Within r²SCAN, Zn3MoO5 (#1) (remark: the magnetic order is undecided) is found to have a magnetic moment of 0.00 μ_B/atom.
Within r²SCAN, cubic BaSnO3 is found to have a magnetic moment of 0.00 μ_B/atom.
Within r2SCAN+U, AlVO(BO3) (Pnma) is found to have a magnetic moment of 0.00 μ_B/atom.
Tl2ZnSnTe4 (#121) was studied in r2SCAN+rVV10, where its magnetic moment equals 0.00 μ_B/atom.
Within r2SCAN+rVV10, Ba2Sr2BiSbTe (#26) is found to have a magnetic moment of 0.00 μ_B/atom.
Within r²SCAN, CuNbO4 (#2) is found to have a magnetic moment of 0.00 μ_B/atom.
Within r2SCAN+U, MnFeBO4 (#62) is found to have a magnetic moment of 0.00 μ_B/atom.
Within r²SCAN, Zr5Ge3 (#193) is found to have a magnetic moment of 0.00 μ_B/atom.
MnHf3N3 (#129) was studied in r²SCAN, where its magnetic moment equals 0.00 μ_B/atom.
MnTiIrO6 (#14) was studied in r2SCAN+U (remark: the magnetic order is undecided), where its magnetic moment equals 0.00 μ_B/atom.
Sc4Pt4BiSb3 (#215) was studied in r²SCAN, where its magnetic moment equals 0.00 μ_B/atom.
Within GGA-PBEsol, LiV2Co2Pd7 (#123) (remark: the magnetic order is undecided) is found to have a magnetic moment of 0.00 μ_B/atom.
Within r2SCAN+rVV10, Ni3PdSb3 (P21/m) is found to have a magnetic moment of 0.00 μ_B/atom.
TiTaNb4Mn9Sn5 (#82) was studied in r²SCAN, where its magnetic moment equals 1.27 μ_B/atom.
Within r2SCAN+U, CoFeScO4 (#160) is found to have a magnetic moment of 0.00 μ_B/atom.
Within SCAN, Hf3AlN (#63) is found to have a magnetic moment of 0.00 μ_B/atom.